When an O atom (bonded to 2 In and 2 Zn; 3.40 Å from the defect) at an O vacancy holding two H (charge +2; as one H on metal and a hydroxyl; the missing O was bonded to 3 In and 1 Ga; nearest metals Ga at 1.9 Å, In at 2.3 Å, In at 2.4 Å, In at 2.6 Å and In at 3.5 Å) in amorphous InGaZnO4 of low density (5.53 g/cm³) is calculated with r²SCAN (remark: such values missed their lab check; a learned potential made the glass; includes a lasting rearrangement of the glass), the quadrupole coupling C_Q of ¹⁷O is 3.19 MHz and the field-gradient asymmetry η is 0.69.